Computed values

GFN1-xTB (tight binding) gives trigonal MoS3SeW (space group P3m1) (+1% biaxial strain in the (0001) plane) a calculated band gap of 1.10 eV.